Simulation summary

We ran r2SCAN+rVV10 on the reaction HfI4 → HfI3* + I* at a full inhibitor layer of butanethiol (bound by BuSH → C4H9S* + ½ H2; 6.1 per nm²), less one molecule per cell, on clean (110) facet of W (1.48 nm² cell) (remark: the inhibitors move aside, over an unknown barrier; the reference layer relaxed to a lower form) and found that its Bader atomic charge of the Hf atom taking part in the reaction, at the transition state is 1.72 e and its Bader atomic charge of the I atom taking part in the reaction, at the transition state is -0.36 e.
We ran optB88-vdW//r2SCAN+rVV10 on MoO2Cl2 adsorbed on a full inhibitor layer of ethanol (bound by EtOH + OH* → C2H5O* + H2O; 5.9 per nm²), less one molecule per cell, on amorphous HfO2 with 6.7 OH/nm² (1.19 nm² cell) (remark: not checked against measurements; one patch of a glass that a learned potential made) and found that its adsorption energy for molecular (undissociated) adsorption, negative if favourable is -1.09 eV.